DFT results

HSE06 predicts that monoclinic PtSeS (P2<sub>1</sub>/m) has a computed E<sub>gap</sub> of 0.68 eV.
HSE06 gives rhombohedral MgCo<sub>2</sub>SbO<sub>6</sub> (R3) a computed E<sub>gap</sub> of 3.93 eV.
r2SCAN gives rhombohedral Sc<sub>4</sub>Ru<sub>2</sub>CuGa (R-3m) a computed E<sub>gap</sub> of 0.00 eV.
HSE06 gives monoclinic Rb<sub>3</sub>MoF<sub>7</sub> (Cm) a computed E<sub>gap</sub> of 4.17 eV.